Simulation summary

gallium zinc oxide (amorphous, 1 Ga per 1 Zn), Ga atom (bonded to 5 O; 2.76 Å from the defect) at interstitial H (charge +1; as a hydroxyl; nearest metals Ga at 2.3 Å, Zn at 2.4 Å, Zn at 2.5 Å, Ga at 2.7 Å and Ga at 2.8 Å)
functional: LAK on r²SCAN geometries
remark: such values missed their lab check; a learned potential made the glass
C_Q(⁷¹Ga): -20.0 MHz

TaS3 (C2/m, monoclinic), structure optimized with r2SCAN, axes chosen so that a > c > b
functional: DFT-PBEsol
remark: without dispersion, so weakly bound layers or chains may lie too far apart
mean Fermi velocity v_F: 5.43 ×10⁵ m/s

reaction dmap* + HI* → Hdmap* + I* on Cu(111), Hdmap: 1-dimethylamino-2-propanol, dmap: 1-dimethylamino-2-propoxide
functional: rev-vdW-DF2
remark: not checked against measurements
reaction energy relative to isolated adsorbed species, without coadsorbate interactions: -1.30 eV

alpha-GaN, tin–calcium defect pair (Sn_{Ga}–Ca_{Ga}), charge +1, spin 1/2, about C1 symmetry, nucleus: Ga with 4 N at 1.92 to 1.96 Å, 1.96 Å from the atom with the most spin
functional: r²SCAN on HSE06 geometries
remark: the isotropic part lacks core polarization; in a test radical the isotropic part was over 25% off the all-electron value
A_iso(⁶⁹Ga): -89.7 MHz
b(⁶⁹Ga) (axial hf term, A∥ = a + 2b): 2.14 MHz

A-La2O3, oxygen–zirconium defect pair (O_{i}–Zr_{La}), charge +2, spin 1/2, about C1 symmetry, nucleus: Zr with 6 O at 2.05 to 2.33 Å, part of the defect, 2.33 Å from the atom with the most spin
functional: PBEsol on HSE06 geometries
⁹¹Zr quadrupole coupling constant C_Q: -53.0 MHz
net spin within the atom's Voronoi cell: -0.008 electrons

slab model of the orthorhombic Pca21 ZrO2 (100) surface (free-standing, 6 cation layers), polarization along c, 1×2 supercell of 51 Å², unpassivated, 1 La on Zr sites and 1 F on O sites, dopants in the first subsurface cation layer
functional: LDA on r²SCAN+rVV10 geometries
remark: the same calculation in r2SCAN+rVV10 missed its lab check
dopant segregation energy (mid-film reference, negative when segregation is favored): -0.648 eV per La

In-Ga-Zn oxide (amorphous, 3:2:1 metal atomic ratio), Ga atom (neighbours O at 1.83, 1.84, 2.06 and 2.30 Å; H at 1.59 Å; nearest metal Zn at 3.00 Å; 1.59 Å from the defect) at an O vacancy holding one H (charge -1; as H on metal; the missing O was bonded to 2 In and 2 Ga; nearest metals Ga at 1.6 Å, In at 2.1 Å, Ga at 2.2 Å, In at 2.8 Å and Zn at 3.4 Å)
functional: r²SCAN ΔSCF
remark: not checked against measurements; a learned potential made the glass; it may ionize in a larger cell; metals trap two of the electrons, and in HSE06 such forms are almost never as stable as charge +1; without the cell's charged background, about 0.2 eV higher per unit of positive charge
ΔBE(Ga 2p) relative to the Ga mean in the defect-free film: -0.46 eV

monoclinic HfO2 (P21/c), Mg on Hf's site next to Sc on Hf's site, charge 0, spin 1/2, about C1 symmetry, nucleus: Sc with 7 O at 2.10 to 2.28 Å, part of the defect, 2.28 Å from the atom with the most spin
functional: DD-PBE0 on HSE06 geometries
net spin within the atom's Voronoi cell: -0.004 electrons